formula, symmetry, theory, E_form [eV per atom]
Ca2HoMoO6, P2_1/c, r2SCAN, -3.08